DFT results

- Ru(0001) slab with an ordered (2×2) overlayer of O adatoms in threefold hcp positions (¼ monolayer), surface Ru atom (bonded to H, O and 9 Ru; 1.1 Å below the adsorbate-free surface's top heavy atom; one of 2 alike) beside the adsorbed product of the step Ru(dmbd)(CO)3 → C9H9O3Ru* + H* (Ru(dmbd)(CO)3 dissociates at a C-H bond of one of the diene's methyls; dmbd = 2,3-dimethylbutadiene), surface concentration Γ = 0.99 nm⁻²: r2SCAN on r2SCAN+rVV10 geometries (remark: the product may have lower forms) ground-state q_Bader(Ru) 0.29 e, Bader atomic charge q(Ru) in the core-hole final state, hole charge counted -0.04 e, spread of the Ru 3d5/2 initial-state shifts across like atoms (highest minus lowest) 0.07 eV
- decomposition AlH₂Cl* → AlHCl* + H* over Al-terminated γ-TiAl(110): harmonic transition-state theory on rev-vdW-DF2 (remark: this method missed its lab check on barriers) 300 °C reverse rate constant per site at unit coverages, log10(k/s⁻¹) 9.1, common logarithm of the reaction probability per molecule striking the surface from the gas at 300 °C 0.0
- decomposition of chemisorbed or physisorbed CH₃NH₂ to surface-bound CH₃NH and H on Al/Sc-terminated Al₃Sc(111): harmonic transition-state theory on r2SCAN+rVV10//rev-vdW-DF2 (remark: the same calculation in rev-vdW-DF2 missed its lab check on barriers) log₁₀ of the forward rate constant kf (s⁻¹) at 200 °C 1.9, log₁₀ of the forward rate constant kf (s⁻¹) at 300 °C 3.9, log₁₀ of the forward rate constant kf (s⁻¹) at 400 °C 5.3, 300 °C reverse rate constant per site at unit coverages, log10(k/s⁻¹) 0.1, common logarithm of the reaction probability per molecule striking the surface from the gas at 300 °C -2.1
- gallium nitride (GaN), Ga vacancy (V_Ga), net magnetization 0 μB (q = +1), 1 μB (q = 0), metastable geometry for q = 0: DFT (r2SCAN) (remark: the spin is unsure; may be a broken-symmetry spin state; such values missed their lab check) emission linewidth at 0 K for electron capture by the +1 charge state 0.31 eV
- gaseous CuCp: ωB97X-D3(BJ) dipole moment 2.80 D
- CHCN* → CH* + CN* on Co(0001): RPBE//rev-vdW-DF2 ETS − EIS, with the adsorbed reactant as initial state 0.67 eV
- polar orthorhombic (Pca21) ZrO2 with Ba on 3.12% of the cation sites and compensating vacancies on 1.56% of the O sites, clamped to the polar phase's (001) plane at -2% biaxial strain, in its own lowest orientation, one quasi-random Zr31BaO63 cell: DFT (LDA) (remark: not checked against measurements) shortest cell edge in the pseudocubic setting 4.917 Å, middle pseudocubic lattice parameter 5.127 Å, max(apc, bpc, cpc) 5.251 Å
- gaseous Zr(C13H14)Br2 (C13H14 has SMILES CC(C)(c1ccc[cH-]1)c1ccc[cH-]1), from the crystal with space group P21/m, 2 formula units per primitive cell: rev-vdW-DF2 dipole moment 5.11 D, lowest harmonic vibrational frequency 26 cm⁻¹, mean Zr-Br bond length 2.580 Å, mean Zr-C bond length 2.514 Å